With transition-state theory on r2SCAN+rVV10, we obtain for the reaction HfCl4 → HfCl3* + Cl* on model ruthenium native oxide, disordered RuO2 on Ru(0001), OH density 3.8 per nm² (1.57 nm² surface unit cell, gas-phase pressure of 10 Pa) (remark: this method missed its lab check on sticking probabilities; a structure isn't fully relaxed; from a constrained structure, not a true saddle; includes a change of the surface's moments; one patch of a glass that a learned potential made; the product can fall back, so it assumes a further step that takes 1 s; with estimated vibrations) a log10 of the site-normalised net rate (s⁻¹) at 150 °C, parallel reactions not considered of 2.5, a log10 of the site-normalised net rate (s⁻¹) at 250 °C, parallel reactions not considered of 1.8, a log10 of the site-normalised net rate (s⁻¹) at 350 °C, parallel reactions not considered of 1.3 and a log10 of the site-normalised net rate (s⁻¹) at 450 °C, parallel reactions not considered of 0.9.
With transition-state theory on r2SCAN+rVV10, we obtain for the reaction O-H* + Hf(NEtMe)4 → O-Hf(NEtMe)3* + HNEtMe (Hf(NEtMe)4 = tetrakis(ethylmethylamido)hafnium) at a full inhibitor layer of bis(dimethylamino)dimethylsilane (bound by SiMe2(NMe2)2 + H* → SiC4H12N* + C2H7N; 2.1 per nm²) on amorphous SiO2 surface with an OH density of 4.1 nm⁻² (1.45 nm² surface unit cell, gas-phase pressure of 10 Pa) (remark: not checked against measurements; from a constrained structure, not a true saddle; one patch of a glass that a learned potential made; the slab has a lower form; with estimated vibrations) a log10 of the site-normalised net rate (s⁻¹) at 150 °C, parallel reactions not considered of -9.3, a log10 of the site-normalised net rate (s⁻¹) at 250 °C, parallel reactions not considered of -9.1 and a log10 of the site-normalised net rate (s⁻¹) at 350 °C, parallel reactions not considered of -8.9.
Calculations on the reaction RuO4 → RuO3* + O* at a full inhibitor layer of benzotriazole (bound by benzotriazole → C6H4N3* + ½ H2; 4.7 per nm²) on clean copper (111) surface (1.48 nm² surface unit cell, gas-phase pressure of 10 Pa) with transition-state theory on r2SCAN+rVV10 (remark: not checked against measurements; from a constrained structure, not a true saddle; the adsorbed precursor is ionized, so this holds only at about one per cell; the inhibitors move aside, over an unknown barrier; the rate leaves out the wait in a deeper state, so may be far too fast; the top may be a constrained point on the way into the layer; with estimated vibrations) yield a log10 of the site-normalised net rate (s⁻¹) at 150 °C, parallel reactions not considered of -8.2, a log10 of the site-normalised net rate (s⁻¹) at 250 °C, parallel reactions not considered of -6.5 and a log10 of the site-normalised net rate (s⁻¹) at 350 °C, parallel reactions not considered of -5.3.
With transition-state theory on rev-vdW-DF2//r2SCAN+rVV10, we obtain for the reaction [C4H7O]* + Ru(tmm)(CO)3 → [C4H7O]Ru(tmm)(CO)2* + CO (Ru(tmm)(CO)3 = tricarbonyl(trimethylenemethane)ruthenium) at a full inhibitor layer of butanal (bound by butanal → C4H7O* + H*; 3.8 per nm²), less one molecule per cell, on bare C54-phase TiSi2(001) (1.57 nm² surface unit cell, gas-phase pressure of 10 Pa) (remark: not checked against measurements; a spectator ligand has slipped on or left its metal; the slab has a lower form; with estimated vibrations) a log10 of the site-normalised net rate (s⁻¹) at 150 °C, parallel reactions not considered of -16.4, a log10 of the site-normalised net rate (s⁻¹) at 250 °C, parallel reactions not considered of -13.6 and a log10 of the site-normalised net rate (s⁻¹) at 350 °C, parallel reactions not considered of -11.7.
Calculations on the reaction MoCl5 → MoCl5* (between the inhibitors) at a full inhibitor layer of methanethiol (bound by MeSH → CH3S* + ½ H2; 6.2 per nm²) on clean TiN(100) (1.78 nm² surface unit cell, gas-phase pressure of 10 Pa) with transition-state theory on optB88-vdW//r2SCAN+rVV10 (remark: not checked against measurements; from a constrained structure, not a true saddle; its electronic state is in doubt; the adsorbed precursor is ionized, so this holds only at about one per cell; the product can fall back, so it assumes a further step that takes 1 s; the top may be a constrained point on the way into the layer; with estimated vibrations) yield a log10 of the site-normalised net rate (s⁻¹) at 250 °C, parallel reactions not considered of 3.9, a log10 of the site-normalised net rate (s⁻¹) at 400 °C, parallel reactions not considered of 0.0 and a log10 of the site-normalised net rate (s⁻¹) at 550 °C, parallel reactions not considered of -2.7.
Calculations on the reaction O-H* + Hf(NMe2)4 → O-Hf(NMe2)3* + HNMe2 (Hf(NMe2)4 = tetrakis(dimethylamido)hafnium) at a full inhibitor layer of chlorotrimethylsilane (bound by SiMe3Cl + H* → SiC3H9* + HCl; 2.5 per nm²) on amorphous HfO2 with 6.7 OH per nm² (1.19 nm² cell, gas at 10 Pa) with transition-state theory on optB88-vdW//r2SCAN+rVV10 (remark: not checked against measurements; a surface atom is drawn up, over an unknown barrier; from a constrained structure, not a true saddle; one patch of a glass that a learned potential made; the true top may be higher; with estimated vibrations) yield a log10 of the site-normalised net rate (s⁻¹) at 150 °C, parallel reactions not considered of -10.2, a log10 of the site-normalised net rate (s⁻¹) at 250 °C, parallel reactions not considered of -9.3 and a log10 of the site-normalised net rate (s⁻¹) at 350 °C, parallel reactions not considered of -8.6.
Calculations on the reaction O-H* + HfCp(OMe)3 → O-Hf(C5H5)(OMe)2* + MeOH (HfCp(OMe)3 = (cyclopentadienyl)trimethoxohafnium) on β-Si3N4(0001) with mixed OH/NH termination (6.0 and 6.0 groups per nm², respectively) (1.50 nm² surface unit cell, gas-phase pressure of 10 Pa) with transition-state theory on ωB97M-V//r2SCAN+rVV10 (remark: r2SCAN+rVV10 missed its lab check on sticking probabilities; the slab has a lower form) yield a log10 of the site-normalised net rate (s⁻¹) at 150 °C, parallel reactions not considered of 4.1, a log10 of the site-normalised net rate (s⁻¹) at 250 °C, parallel reactions not considered of 4.0, a log10 of the site-normalised net rate (s⁻¹) at 350 °C, parallel reactions not considered of 3.1 and a log10 of the site-normalised net rate (s⁻¹) at 450 °C, parallel reactions not considered of 2.1.
Calculations on the reaction O-H* + Mo(PhEt)2 → O-Mo(PhEt)(PhEt·H)* (Mo(PhEt)2 = bis(ethylbenzene)molybdenum) on amorphous Ta2O5 with 4.7 OH per nm² (1.27 nm² cell, gas at 10 Pa) with transition-state theory on HSE06-D3(BJ)//r2SCAN+rVV10 (remark: r2SCAN+rVV10 missed its lab check on sticking probabilities; a lower path may exist; crowded by its periodic images; one patch of a glass that a learned potential made; the path runs on past a lower product; the product can fall back, so it assumes a further step that takes 1 s; the slab has a lower form) yield a log10 of the site-normalised net rate (s⁻¹) at 150 °C, parallel reactions not considered of -9.3, a log10 of the site-normalised net rate (s⁻¹) at 250 °C, parallel reactions not considered of -7.9, a log10 of the site-normalised net rate (s⁻¹) at 350 °C, parallel reactions not considered of -8.7 and a log10 of the site-normalised net rate (s⁻¹) at 450 °C, parallel reactions not considered of -9.6.
Calculations on the reaction MoCl5 → MoCl4* + Cl* at a full inhibitor layer of aniline (bound by aniline → C6H6N* + ½ H2; 1.9 per nm²), less one molecule per cell, on bare Ru(0001) (1.57 nm² cell, gas at 10 Pa) with transition-state theory on rev-vdW-DF2//r2SCAN+rVV10 (remark: not checked against measurements; an unconfirmed saddle; its electronic state is in doubt; other bonds change too; the product can fall back, so it assumes a further step that takes 1 s; with estimated vibrations) yield a log10 of the site-normalised net rate (s⁻¹) at 250 °C, parallel reactions not considered of 4.1, a log10 of the site-normalised net rate (s⁻¹) at 400 °C, parallel reactions not considered of 3.7 and a log10 of the site-normalised net rate (s⁻¹) at 550 °C, parallel reactions not considered of 3.2.
With transition-state theory on optB88-vdW//r2SCAN+rVV10, we obtain for the reaction MoO2Cl2 → MoO2Cl* + Cl* at a full inhibitor layer of 3-hexyne (bound by hexyne → C6H9* + ½ H2; 3.3 per nm²) on clean molybdenum (110) surface (1.54 nm² surface unit cell, gas-phase pressure of 10 Pa) (remark: not checked against measurements; from a constrained structure, not a true saddle; the adsorbed precursor is ionized, so this holds only at about one per cell; the top may be a constrained point on the way into the layer; with estimated vibrations) a log10 of the site-normalised net rate (s⁻¹) at 250 °C, parallel reactions not considered of -1.1, a log10 of the site-normalised net rate (s⁻¹) at 400 °C, parallel reactions not considered of -1.0 and a log10 of the site-normalised net rate (s⁻¹) at 550 °C, parallel reactions not considered of -1.1.
Calculations on the reaction Si-H* + Ru(PhEt)(Et-chd) → Si-Ru(PhEt)(Et-chd·H)* (Ru(PhEt)(Et-chd) = (1-ethyl-1,4-cyclohexadiene)(ethylbenzene)ruthenium) on Si(100)-(2×1), with one H on each dimer atom (1.18 nm² cell, gas at 10 Pa) with transition-state theory on optB88-vdW//r2SCAN+rVV10 (remark: r2SCAN+rVV10 missed its lab check on sticking probabilities; a lower path may exist; crowded by its periodic images; the product can fall back, so it assumes a further step that takes 1 s; with estimated vibrations) yield a log10 of the site-normalised net rate (s⁻¹) at 150 °C, parallel reactions not considered of -11.2, a log10 of the site-normalised net rate (s⁻¹) at 250 °C, parallel reactions not considered of -9.8, a log10 of the site-normalised net rate (s⁻¹) at 350 °C, parallel reactions not considered of -9.3 and a log10 of the site-normalised net rate (s⁻¹) at 450 °C, parallel reactions not considered of -10.2.
Calculations on the reaction MoCl5 → MoCl4* + Cl* at a full inhibitor layer of acetic acid (bound by AcOH + OH* → C2H3O2* + H2O; 4.1 per nm²) on amorphous TiO2 with 4.1 OH per nm² (1.46 nm² cell, gas at 10 Pa) with transition-state theory on HSE06-D3(BJ)//r2SCAN+rVV10 (remark: not checked against measurements; one patch of a glass that a learned potential made; the product can fall back, so it assumes a further step that takes 1 s; with estimated vibrations) yield a log10 of the site-normalised net rate (s⁻¹) at 250 °C, parallel reactions not considered of -8.7, a log10 of the site-normalised net rate (s⁻¹) at 400 °C, parallel reactions not considered of -9.9 and a log10 of the site-normalised net rate (s⁻¹) at 550 °C, parallel reactions not considered of -10.6.
With transition-state theory on HSE06-D3(BJ)//r2SCAN+rVV10, we obtain for the reaction O-H* + Ru(tmm)(CO)3 → O-Ru(CO)3(tmm·H)* (Ru(tmm)(CO)3 = tricarbonyl(trimethylenemethane)ruthenium) at a full inhibitor layer of butanethiol (bound by BuSH + OH* → C4H9S* + H2O; 3.0 per nm²) on hydroxylated m-ZrO2(-111) with 4.5 bridging OH/nm² (1.33 nm² surface unit cell, gas-phase pressure of 10 Pa) (remark: not checked against measurements; other bonds change too; the product can fall back, so it assumes a further step that takes 1 s; with estimated vibrations) a log10 of the site-normalised net rate (s⁻¹) at 150 °C, parallel reactions not considered of -14.0, a log10 of the site-normalised net rate (s⁻¹) at 250 °C, parallel reactions not considered of -13.9 and a log10 of the site-normalised net rate (s⁻¹) at 350 °C, parallel reactions not considered of -13.8.
With transition-state theory on ωB97M-V//r2SCAN+rVV10, we obtain for the reaction benzaldehyde → benzaldehyde* (bound by its C and its O) on amorphous Al2O3 with 7.2 OH per nm² (1.11 nm² cell, gas at 10 Pa) (remark: r2SCAN+rVV10 missed its lab check on sticking probabilities; one patch of a glass that a learned potential made; the product can fall back, so it assumes a further step that takes 1 s; the product is barely a minimum; the slab has a lower form; with estimated vibrations) a log10 of the site-normalised net rate (s⁻¹) at 150 °C, parallel reactions not considered of -13.7, a log10 of the site-normalised net rate (s⁻¹) at 250 °C, parallel reactions not considered of -13.9, a log10 of the site-normalised net rate (s⁻¹) at 350 °C, parallel reactions not considered of -14.2 and a log10 of the site-normalised net rate (s⁻¹) at 450 °C, parallel reactions not considered of -14.3.
Calculations on the reaction HfI4 → HfI3* + I* at a full inhibitor layer of bis(dimethylamino)dimethylsilane (bound by SiMe2(NMe2)2 → SiC4H12N* + C2H6N*; 1.3 per nm²), less one molecule per cell, on bare W(110) (1.48 nm² cell, gas at 10 Pa) with transition-state theory on optB88-vdW//r2SCAN+rVV10 (remark: not checked against measurements; the product can fall back, so it assumes a further step that takes 1 s; with estimated vibrations) yield a log10 of the site-normalised net rate (s⁻¹) at 150 °C, parallel reactions not considered of 3.9, a log10 of the site-normalised net rate (s⁻¹) at 250 °C, parallel reactions not considered of 3.7 and a log10 of the site-normalised net rate (s⁻¹) at 350 °C, parallel reactions not considered of 3.4.
Calculations on the reaction N-H* + Hf(OtBu)4 → N-Hf(OtBu)3* + tBuOH (Hf(OtBu)4 = tetrakis(tert-butoxo)hafnium) on AlN(0001) with 3/4 ML NH2 and 1/4 ML NH3 on the top-layer Al atoms (1.00 nm² surface unit cell, gas-phase pressure of 10 Pa) with transition-state theory on rev-vdW-DF2//r2SCAN+rVV10 (remark: this method missed its lab check on sticking probabilities; crowded by its periodic images; the polar slab has an unscreened field) yield a log10 of the site-normalised net rate (s⁻¹) at 150 °C, parallel reactions not considered of -11.7, a log10 of the site-normalised net rate (s⁻¹) at 250 °C, parallel reactions not considered of -10.8, a log10 of the site-normalised net rate (s⁻¹) at 350 °C, parallel reactions not considered of -10.3 and a log10 of the site-normalised net rate (s⁻¹) at 450 °C, parallel reactions not considered of -9.9.